First-principles data

With DFT-HSE06, we obtain for Nb₃TaMo₄ (P4/mmm, No. 123) a compression modulus of 239 GPa.

Calculations on V2Cu5Pd (P-4m2) with DFT-r2SCAN yield a volume of 12.4 Å^3/atom.

Calculations on SnTe (Pm-3m) (at 8 GPa) with MS2 yield a DOS within ~0.2 eV of E_F of 0.611 states/eV per atom and a ⟨v_F⟩ of 9.939 10⁵ m/s.

Calculations on Ba₂La₂O₅ (P2₁/c, No. 14) (-0.75% (001) biaxial strain) with DFT-PBEsol (remark: doubtful) yield an electron effective mass of 1.52 m0.

Calculations on Ti₃MnFe₂ (P4/mmm, No. 123) with DFT-r2SCAN (remark: doubtful) yield a DOS within ~0.2 eV of E_F of 0.391 states/eV per atom and a largest on-site spin moment of 1.519 Bohr magnetons.

Calculations on CaNiBr6 (R-3) with DFT-HSE06 yield a C33 of 45.21 GPa, a C44 of 14.32 GPa, a polycrystalline Poisson's ratio ν (Hill average) of 0.300, a polycrystalline transverse sound velocity of 1.580 km s⁻¹ and a θ_D^el of 172.5 K.

Calculations on Mo₄Al (I4/m, No. 87) with PET-OMat-S (machine-learned potential) yield a softest optical mode frequency at q = 0 (negative if unstable) of 175.7 cm^-1.

With DFT-HSE06, we obtain for cubic potassium manganese chloride a volume of 25.6 Å^3/atom.

With GW (G0W0@r2SCAN), we obtain for Ge₂S₃H₂ (R3̄, No. 148) (-1.5% (0001) biaxial strain) a calculated electronic band gap of 4.50 eV.

With PBEsol+DMFT, we obtain for MnS (P42/mnm) (at 2.5 GPa) a largest local d moment surviving at long times in the paramagnet of 4.570 Bohr magnetons and a maximum instantaneous local moment of a d shell of 4.615 Bohr magnetons.

With DFT-r2SCAN, we obtain for Ga₅AlP₄Sb₂ (P3m1, No. 156) a volume of 23.0 Å^3/atom.

With DFT-r2SCAN, we obtain for PbCuSbTe3 (P21/m) a calculated electronic band gap of 0.17 eV.